{"compound": "fluorinated monoclinic ZrO2(-111) surface at a F coverage of 18.0 nm⁻²", "system": "reaction Zr* + 4 F* + 4 SiBr4(g) → Zr vacancy + ZrBr4(g) + 4 SiFBr3(g) at a top Zr atom (originally bonded to 6 F; already out on the surface, 6.4 Å from its lattice site), in a rebuilt form of the surface, 1.33 nm² cell", "method": "rev-vdW-DF2//r²SCAN+rVV10", "remark": "r2SCAN+rVV10 missed its lab check on which materials etch; the surface has many rebuilt forms, and lower ones may exist; the surface is metastable, as it has a lower form", "overall reaction energy per atom removed [eV]": 0.94}
{"compound": "a-InGaZnO (In:Ga:Zn = 2:1:2)", "system": "19 non-hydroxyl O atoms (those within 4 Å of the defect) at an O vacancy holding two H (charge +2; as one H on metal and a hydroxyl; the missing O was bonded to 3 In and 1 Zn; nearest metals Zn at 1.9 Å, In at 2.1 Å, In at 2.2 Å, Ga at 3.7 Å and In at 3.8 Å)", "method": "r2SCAN meta-GGA", "remark": "not checked against measurements; a learned potential made the glass; without the cell's charged background, about 0.2 eV higher per unit of positive charge", "mean initial-state O 1s core-level shift (CLS) in binding energy vs. the same atoms without the defect [eV]": 0.07}
{"compound": "amorphous TeO2", "system": "reaction Te-O + H2O → Te-OH + H-O of one molecule with one Te-O bond, at one 1.86 Å bond picked as typical, with the attacked Te bonded to 4 O, and the leaving O to 2 Te at an angle of 156° to the bond", "method": "transition-state theory on r²SCAN+rVV10", "remark": "not checked against measurements; a learned potential made the glass; other bonds change too; no tunnelling or back reaction", "log₁₀(k0/s⁻¹) at 900 °C, with the zero-point term absorbed into the prefactor k0": 13.0}
{"compound": "β-Si3N4(0001), surface coverage 6.0 NH2 nm⁻² and 6.0 NH nm⁻²", "system": "reaction Fe(CO)5 → Fe(CO)4* + CO (neutral ligand's displacement), 1.50 nm² cell", "method": "r²SCAN+rVV10", "transition-state Bader charge of the reacting N atom [e]": -1.50, "transition-state Bader charge of the reacting Fe atom [e]": 0.91, "transition-state Bader charge of the reacting C atom [e]": 1.03}